Calculations on TiTa2Si2(100) surface in P4/mbm, #127 (9.9 Å thick) with r2SCAN meta-GGA yield a work function of 4.28 eV.
Calculations on a neutral missing Zn atom (Va_{Zn}) in VRu2Zn in P4/mmm, #123 (32-atom simulation cell) with r2SCAN meta-GGA yield a density of states within about 0.4 eV of the Fermi level of 0.736 states/eV per atom.
Calculations on a neutral missing Zn atom (V_{Zn}) (8-fold site) in Sr2Zn6Sn3 in P31m, #157 (33-atom simulation cell) with GGA-PBEsol yield a density of states within about 0.4 eV of the Fermi level of 0.327 states/eV per atom.
Calculations on ZrTiSi4(010) surface in P-1, #2 (15.1 Å thick) with HSE06 hybrid DFT yield a work function of 3.78 eV.
With r2SCAN+D3(BJ), we obtain for Na substituting for Ti in rock-salt TiC in Fm-3m (1 in 16) a substitution energy of 7.91 eV.
Calculations on Mg4PdZn2(0001) surface in R-3m, #166 (14.4 Å thick) with r2SCAN meta-GGA yield a work function of 3.37 eV.
Calculations on a slab model of the (001) surface of ScIrAl2 (ca. 14 Å thick, in the ordered crystal's own setting, outermost Al sites occupied by Ga) with r2SCAN meta-GGA yield a work function of 4.35 eV.
With PET-OMat-S (machine-learned potential), we obtain for Y2Ni8SiGe in Immm a volume of 13.8 Å³ per atom.